Simulation summary

According to LAK on r2SCAN geometries, Ia-3 In2O3 containing 1.9×10²¹ Hf atoms/cm³ in place of 6.25% of the In atoms (neutral dopant in a periodic supercell, site coordinated by 6 O, undoped r2SCAN lattice parameters, site symmetry 2, without SOC) (remark: not checked against measurements; another form is close in energy, and other methods may prefer it) has a Fermi level position with respect to the conduction band edge (EF − Ec) of 1.561 eV.

At the LAK on r2SCAN geometries level, In2O3 (Ia-3) with Ge on 6.25% of the In sites (1.9×10²¹ cm⁻³) (periodic array of neutral dopants, site beside 6 O, at the undoped r2SCAN lattice, site symmetry -3, no spin-orbit coupling) (remark: not checked against measurements; another form is close in energy, and other methods may prefer it) shows a Fermi level referenced to the CBM in the charged, jellium-compensated undoped cell with as many conduction electrons of 1.660 eV.